Calculated properties

[r2SCAN+rVV10] orthorhombic Br3 I1 Tl2 in Ibam, orthorhombic: average Bader volume of Tl = 32.4 Å^3, average Bader volume of I = 41.0 Å^3, average Bader volume of Br = 38.1 Å^3
[r2SCAN+rVV10] orthorhombic Cl5 In1 Pb1 Rb2 in Cmc21, orthorhombic: average Bader volume of Rb = 28.7 Å^3, average Bader volume of Pb = 24.0 Å^3, average Bader volume of In = 32.8 Å^3, average Bader volume of Cl = 34.2 Å^3
[r2SCAN+rVV10] monoclinic Cs3 Ga1 P2 in P21/c, monoclinic: average Bader volume of Cs = 39.9 Å^3, average Bader volume of Ga = 18.8 Å^3, average Bader volume of P = 41.2 Å^3
[DFT (r2SCAN)] LiIr in P-6m2: average Bader volume of Li = 3.2 Å^3, average Bader volume of Ir = 23.3 Å^3
[DFT (r2SCAN)] tetragonal Ni1 Pt1 Si2 Sr1 in I-4m2, tetragonal: average Bader volume of Sr = 16.8 Å^3, average Bader volume of Ni = 14.6 Å^3, average Bader volume of Pt = 24.0 Å^3, average Bader volume of Si = 16.2 Å^3
[DFT (r2SCAN)] NaHgCdF6 in Pc: average Bader volume of Na = 8.1 Å^3, average Bader volume of Hg = 15.8 Å^3, average Bader volume of Cd = 14.0 Å^3, average Bader volume of F = 13.9 Å^3
[DFT (r2SCAN)] trigonal Cs1 F6 K1 Pt1 in P-31c, trigonal: average Bader volume of Cs = 37.9 Å^3, average Bader volume of K = 20.1 Å^3, average Bader volume of Pt = 12.4 Å^3, average Bader volume of F = 16.9 Å^3
[DFT (r2SCAN)] LiErP4O12 in C2/c: average Bader volume of Li = 3.1 Å^3, average Bader volume of Er = 12.4 Å^3, average Bader volume of P = 2.8 Å^3, average Bader volume of O = 15.7 Å^3
[r2SCAN+rVV10] triclinic C24H38N4NiO4P2S4 in P-1, triclinic: average Bader volume of S = 31.9 Å^3
[DFT (r2SCAN)] monoclinic F8 Ga1 In2 in C2/m, monoclinic: average Bader volume of In = 12.5 Å^3, average Bader volume of Ga = 6.7 Å^3, average Bader volume of F = 13.2 Å^3
[r2SCAN+U] MgFeP4O12 in C2/c: average Bader volume of Mg = 4.7 Å^3, average Bader volume of Fe = 9.4 Å^3, average Bader volume of P = 2.8 Å^3, average Bader volume of O = 15.8 Å^3
[r2SCAN+rVV10] Rb3K3SrI8 in R-3m: average Bader volume of Rb = 30.4 Å^3, average Bader volume of K = 23.2 Å^3, average Bader volume of Sr = 20.6 Å^3, average Bader volume of I = 61.1 Å^3
[DFT (r2SCAN)] L12 LuAl3: average Bader volume of Lu = 15.2 Å^3, average Bader volume of Al = 18.9 Å^3
[DFT (r2SCAN)] MnRuGe in P-62m: average Bader volume of Mn = 11.0 Å^3, average Bader volume of Ru = 17.3 Å^3, average Bader volume of Ge = 14.8 Å^3
[DFT (r2SCAN)] TbIrGe in Pnma: average Bader volume of Tb = 16.0 Å^3, average Bader volume of Ir = 23.4 Å^3, average Bader volume of Ge = 16.8 Å^3
[r2SCAN+rVV10] Ba2SmInTe5 in Cmc21: average Bader volume of Ba = 28.7 Å^3, average Bader volume of Sm = 20.3 Å^3, average Bader volume of In = 23.3 Å^3, average Bader volume of Te = 45.7 Å^3